- wurtzite aluminum nitride, Au dopant on an Al site: DD-RSH-CAM PL FWHM (300 K, hole capture, initial charge -2) 0.53 eV
- LiAlSi2O6 [C2/c], Mg dopant on an Al site: r2SCAN with HSE06 band edges (remark: further charges may be stable) spectral width of the emission at T = 300 K (e⁻ capture, initial q = 0) 0.88 eV
- aragonite-type strontium carbonate, N dopant on an O site, Wyckoff 4c, x = 0.1, y = 0.25, z = 0.59: r2SCAN with HSE06 band edges (remark: further charges may be stable) spectral width of the emission at T = 300 K (e⁻ capture, initial q = 0) 0.84 eV
- Mg2InPN4 [Pmn2_1], N-on-In antisite: r2SCAN with HSE06 band edges PL FWHM (300 K, hole capture, initial charge -1) 0.69 eV
- MgTa2O6 (magnesium tantalate) [Pbcn], Cl dopant on an O site, crystallographic site 8d, x/a = 0.08, y/b = 0.12, z/c = 0.59: r2SCAN with HSE06 band edges (remark: further charges may be stable) PL FWHM (300 K, hole capture, initial charge 0) 0.71 eV
- ScAlCO [P6_3mc], C vacancy: r2SCAN with HSE06 band edges (remark: further charges may be stable) PL FWHM (300 K, hole capture, initial charge +1) 0.42 eV
- Ag2Al2SeS3 [C2], Se vacancy: r2SCAN with HSE06 band edges PL FWHM (300 K, hole capture, initial charge -1) 0.33 eV
- NaBS2O8 [P2/c], F on O's site, site 4g at 0.16 0.15 0.99: r2SCAN with HSE06 band edges spectral width of the emission at T = 300 K (e⁻ capture, initial q = 0) 1.00 eV